crystal & space group & system & functional & remark & result \\
\hline
intermetallic TiNbMoGa & P4mm & - & optB86b-vdW & - & near-Fermi-level density of states (DOS, window half-width ≈ 0.4 eV) 0.542 states/eV per atom \\
α-CTa$_{2}$(11$\bar{2}$0) surface & P$\bar{3}$m1 & 7.7 Å slab & DFT (r2SCAN) & - & work function φ 3.57 eV \\
LiBaP & P-6m2 & (11-20) surface, 8.7 Å film & DFT (PBEsol) & - & conduction band minimum below the vacuum level 2.10 eV \\
scandium copper indium oxide (ScCu$_{2}$InO$_{4}$) & R$\bar{3}$m & neutral O interstitial, 32 atoms per supercell, pure elements as reference & DFT (PBEsol) & - & ΔE$_{f}$ -0.49 eV \\
intermetallic IrSn$_{2}$ & Fm$\bar{3}$m & substitutional In on the Sn site, 1 in every 16 substituted & DFT (r2SCAN) & - & near-Fermi-level density of states (DOS, window half-width ≈ 0.4 eV) 0.417 states/eV per atom \\
intermetallic Mg$_{4}$La$_{2}$PtPd & Amm2 & substitutional Ba on the La site (next to 10 Mg and 3 Pd), 1 in every 6 substituted & DFT (PBEsol) & - & near-Fermi-level density of states (DOS, window half-width ≈ 0.4 eV) 0.572 states/eV per atom \\
lanthanum iridium nickel phosphide (La$_{2}$Ir$_{3}$NiP$_{4}$) & P$\bar{4}$m2 & neutral Ir vacancy (5-fold site), supercell size: 40 atoms & vdW-DF2 & - & near-Fermi-level density of states (DOS, window half-width ≈ 0.4 eV) 0.493 states/eV per atom \\
intermetallic Mg$_{4}$TiPt$_{5}$(110) surface & P4/mmm & 4.1 Å slab & hybrid DFT (HSE06) & - & near-Fermi-level density of states (DOS, window half-width ≈ 0.2 eV) 0.358 states/eV per atom \\
YTaO4 & I41md & (110) surface, 12.2 Å film & DFT (r2SCAN) & - & surface energy per unit area 0.98 J m⁻² \\
Sr2LuBiO6 & P21/c & (010) surface, 8.9 Å film & HSE12s+SOC & - & computed smallest direct gap 2.591 eV \\
gallium tantalum oxide (GaTaO$_{4}$) & I4$_{1}$md & - & MACE-MPA-0 (machine-learned potential) & - & polycrystalline shear modulus in the Voigt-Reuss-Hill approximation 93.14 GPa; VRH Young's modulus 240.6 GPa; elastic modulus C$_{11}$ 373.0 GPa; elastic modulus C$_{12}$ 38.76 GPa; elastic modulus C$_{13}$ 140.0 GPa; elastic modulus C$_{33}$ 364.4 GPa \\
NaH$_{3}$PNO$_{3}$ & P6$_{3}$ & substitutional Sr on the Na site, 1 in every 6 substituted & DFT (r2SCAN) & doubtful & c-axis length 6.280 Å \\
Ca2WO5 & C2 & (001) surface, 21.5 Å film & DFT (LDA) & - & computed smallest direct gap 3.630 eV \\
cesium potassium gold arsenide (Cs$_{3}$K$_{2}$AuAs$_{2}$) & - & (11$\bar{2}$0) surface slab, thickness ≈ 9 Å, indices referred to the ordered cell, Cu substituted for the outermost Au & rev-vdW-DF2 & - & conduction band minimum below the vacuum level 2.46 eV \\
tantalum molybdenum gallium carbide (Ta$_{3}$MoGa$_{2}$C$_{2}$) & P3m1 & substitutional Pb on the Ga site (next to 6 Ga and 6 Ta), 1 in every 8 substituted & r²SCAN+SOC & - & near-Fermi-level density of states (DOS, window half-width ≈ 0.4 eV) 0.411 states/eV per atom \\
intermetallic CoPt$_{2}$(100) surface & I4/mmm & 6.7 Å slab & EAM (force field) & - & surface energy per unit area 2.62 J m⁻² \\
lead tin sulfide (Pb$_{4}$SnS$_{5}$) & R$\bar{3}$m & - & hybrid DFT (HSE06) & doubtful: it includes the strain energy of another functional's geometry & enthalpy of formation -0.50 eV atom⁻¹ \\
intermetallic ZrRhCuIn(110) surface & F$\bar{4}$3m & 4.5 Å slab & hybrid DFT (HSE06) & - & work function φ 3.90 eV \\
SrBa$_{4}$B$_{3}$N$_{6}$ & Im$\bar{3}$m & substitutional K on the Ba site, 1 in every 8 substituted & WC & - & near-Fermi-level density of states (DOS, window half-width ≈ 0.4 eV) 0.363 states/eV per atom \\
SrMg4AgZn2 & R-3m & Au substituting for Ag, 1 in 4 & DFT (r2SCAN) & - & energy of substitution -1.05 eV \\
niobium tungsten molybdenum sulfide (NbW$_{2}$Mo$_{2}$S$_{10}$) & - & neutral S vacancy (next to 2 Mo and 1 W) in a sheet, 30 atoms per supercell, pure elements as reference & DFT (r2SCAN) & doubtful: it includes the strain energy of another functional's geometry & ΔE$_{f}$ 2.78 eV \\
intermetallic SrCaIr$_{4}$In$_{4}$ & Cmmm & - & v2-sregTM & - & reflectance R at λ = 589 nm 56.02 %; index of refraction n for 589 nm light 2.729; imaginary part of the refractive index at 589 nm 3.303; index of refraction n for 193 nm light 1.436; imaginary part of the refractive index at 193 nm 1.755 \\
La2ScInO6 & P21/c & Pb substituting for In, 1 in 4 & DFT (r2SCAN) & - & computed largest gap near E$_{F}$ 1.942 eV; computed E$_{gap}$ (HOMO-LUMO) 0.231 eV \\
perovskite IrCaO$_{3}$(001) surface & - & 7.9 Å slab & DFT (LDA) & - & work function φ 4.55 eV \\